Simulation summary

hydroxylated (101) surface of α-cristobalite SiO₂, 4.9 OH nm⁻², all single silanols, reaction O-WCl4* + Si2H6 → O-WHCl3* + SiH2(SiH3)Cl (ligand swap with a co-reactant; following O-H* + WCl5 → O-WCl4* + HCl; the grafted W is bonded to one O and one OH of the surface), cell cross-section 1.63 nm² parallel to the surface | RPBE//r2SCAN+rVV10 (remark: not checked against measurements; the reference surface relaxed to a lower form) | adsorption energy before reaction (negative if bound): 0.23 eV | reaction energy (from the separated reactants to the separated products): -0.16 eV | reaction energy (from the separated reactants to the separated products, at the best site found): 0.17 eV | reaction energy (from the separated reactants to the adsorbed products, before desorption): 0.36 eV | desorption energy of the gaseous product: -0.52 eV